Simulation summary

Q: What does PET-OMat-S (machine-learned potential) give for IrPtRu₂Ni₄Si₄ (I4mm) (remark: doubtful: the cell and its end members may not have kept one structure)?
A: The alloy formation enthalpy from the P4mm parent compounds PtRuNi₂Si₂ and IrRuNi₂Si₂ is -0.788 meV/atom.

Task: estimate the PET-OMat-S (machine-learned potential) result for NbCo (P2/m).
Answer: volume per atom 14.3 Å^3/atom

Task: estimate the r2SCAN result for TiS (Pnma) (using the TiSe cell parameters).
Answer: average nearest-neighbour interatomic distance 2.462 Å and mean S-site bond distance (CN = 6) 2.628 Å

Q: What does PBEsol give for Cd₅S₃SeTe (Imm2)?
A: The calculated band gap is 0.45 eV.

Q: What does SevenNet-l3i5 (machine-learned potential) give for Mn6Mo2W (Fmmm)?
A: The bulk elastic modulus is 129 GPa.

Q: What does PBEsol give for Be₂CdSe₂Te (Cmc2₁)?
A: The frequency of the lowest Γ-point optical mode (negative values denote imaginary frequencies) is 47.54 cm⁻¹, the ⟨ε∞⟩ is 7.450 and the static refractive index n(0) averaged over directions is 2.729.

Task: estimate the MACE-MPA-0 (machine-learned potential) result for MoAs₂ (P6₃/mmc) (remark: doubtful: it relaxed to a cell whose proportions differ from the given one's by over 8%).
Answer: enthalpy of formation -0.20 eV atom⁻¹

Q: What does r2SCAN give for AuF₃ (P6₃22)?
A: The crystallographic density Dx is 7.299 g/cm3, the average nearest-neighbour interatomic distance is 2.088 Å, the cell parameter a is 5.090 Å, the length of lattice vector c is 5.151 Å and the mean Au-site bond distance (CN = 6) is 2.088 Å.
Experiment gives AuF3 (P6122) a density of 6.7 g/cm³ (293 K, pycnometry).

Q: What does r2SCAN+D3(BJ) give for Ta₃TeS (Cmcm)?
A: The enthalpy of formation is -0.55 eV atom⁻¹.

Q: What does SevenNet-l3i5 (machine-learned potential) give for Ti₄V₂C₃ (P31m)?
A: The volume per atom is 12.4 Å^3/atom.

Q: What does PBEsol give for HfTi2SnC4 (P3m1)?
A: The calculated band gap is 0.63 eV.

Q: What does HSE06 give for AgCuTl₂S₄ (I4̄2m)?
A: The volume per atom is 24.0 Å^3/atom.

Q: What does HSE06 give for Mg2PdO4 (Cmmm)?
A: The volume per atom is 10.8 Å^3/atom.

Task: estimate the PBEsol+SOC result for MnCdZnO3 (P-3m1) (remark: not the ground state).
Answer: total magnetic moment per atom 0.83 Bohr magnetons per atom

Task: estimate the PET-OMat-S (machine-learned potential) result for AuInTe₄ (C2/m) (+1.5% isotropic strain within the (001) plane).
Answer: frequency of the lowest Γ-point optical mode (negative values denote imaginary frequencies) 36.59 cm⁻¹

Task: estimate the r2SCAN result for Ba₃CoN₂O (P4/mmm).
Answer: frequency of the lowest Γ-point optical mode (negative values denote imaginary frequencies) 48.52 cm⁻¹

Q: What does r2SCAN give for Ti₄ZrN₄ (I4/m) (-1.5% isotropic strain within the (001) plane) (remark: without LO-TO splitting)?
A: The highest-frequency Γ mode without LO–TO splitting is 607 cm⁻¹.

Task: estimate the r2SCAN result for In₃Al₂As₄Sb (R3m).
Answer: calculated band gap 0.00 eV

Task: estimate the PBEsol result for GeSiO₄ (Cmmm) (-2% isotropic strain within the (001) plane).
Answer: strain energy 10.89 meV/atom and avg. in-plane stress (+ = tension) -10.04 GPa

Q: What does BLYP give for WGe5C6 (C222) (on the lattice of WSi5C6)?
A: The density of electronic states g(E) within roughly 0.4 eV on either side of the Fermi level is 0.313 states/eV per atom.

Task: estimate the r2SCAN result for Cd₃HgS₂Te₂ (P3m1) (under uniaxial strain of +1% in the [0001] direction) (remark: doubtful: the gap is so narrow that the bands may be crossed or inverted).
Answer: calculated lowest direct bandgap 0.066 eV

Q: What does PBEsol give for CoPdAg₂In (P3m1) (+0.8% isotropic strain within the (0001) plane)?
A: The volume per atom is 17.7 Å^3/atom.

Q: What does LDA give for K₂PbHgCl₆ (R3)?
A: The ⟨ε∞⟩ is 3.995 and the static refractive index n(0) averaged over directions is 1.999.

Task: estimate the DD-PBE0 result for SrPbF₆ (R3̄).
Answer: calculated lowest direct bandgap 7.514 eV

Task: estimate the PBEsol result for K₂SF₆ (Fm3̄m).
Answer: low-frequency dielectric constant 10.1

Q: What does HSE06 give for YInAl₂N₄ (I4̄) (+3% isotropic strain within the (001) plane)?
A: The calculated band gap is 2.86 eV.

Q: What does vdW-DF2 give for MgCuAl (Imma) (at 10 GPa)?
A: The density of electronic states g(E) within roughly 0.2 eV on either side of the Fermi level is 0.227 states/eV per atom.

Q: What does PET-OMat-S (machine-learned potential) give for defect chalcopyrite CdGa₂Te₄?
A: The isotropic average of the lattice thermal conductivity tensor at room temperature is 2.897 W m⁻¹ K⁻¹, the κL (⊥ c, 300 K) is 2.697 W m⁻¹ K⁻¹, the c-axis lattice thermal conductivity at room temperature is 3.296 W m⁻¹ K⁻¹ and the lattice thermal conductivity (κxx + κyy + κzz)/3 at room temperature with one isotope per element is 2.938 W m⁻¹ K⁻¹.

Task: estimate the PBEsol result for MgCd3Se2Te2 (Cmm2) (remark: doubtful).
Answer: ⟨ε∞⟩ 7.682 and static refractive index n(0) averaged over directions 2.772

Task: estimate the HISS result for Ga₄AlAs₂Bi₃ (Imm2).
Answer: volume per atom 27.4 Å^3/atom

Task: estimate the r2SCAN result for K₂HfF₄BrCl (Cm).
Answer: low-frequency dielectric constant 6.8

Task: estimate the r2SCAN result for BaPbSO₆ (P312).
Answer: low-frequency dielectric constant 15.2